DFT results

SiBr4 (C2/c) was studied in LDA, where its effective mass of electrons equals 1.68 m_e.

Within r2SCAN, hexagonal Zr2PbP (P6_3/mmc, No. 194) ((10-10) biaxial strain, ε = -1.5%) is found to have a c of 14.40 Å, a crystal density of 8.060 g/cm^3, an average distance from each atom to its closest neighbor of 2.688 Å, a minimum distance from Pb to its nearest neighbors of 3.084 Å, a largest Pb–ligand distance in the first coordination shell of 3.086 Å and a strain perpendicular to the (10-10) plane of 2.197 %.